r2SCAN gives Ti_i in Zn4SeS3 [P-43m] (chemically ordered alloy) a distance between Ti and its nearest neighbor S in the +4 charge state of 2.26 angstrom, a distance between Ti and its nearest neighbor S in the +3 charge state of 2.61 angstrom, a distance between Ti and its nearest neighbor S in the +2 charge state of 2.63 angstrom and a distance between Ti and its nearest neighbor Zn in the +1 charge state of 2.63 angstrom.